Calculated properties

crystal; space group; case; method; result
trigonal SnSi2; P3m1; (0001) biaxial strain, ε = +2.4%; r2SCAN0; calculated min. direct gap 1.240 eV
α-oxygen (O); -; P = 4.5 GPa; DFT (LDA); highest spin moment of any atom 1.000 μ_B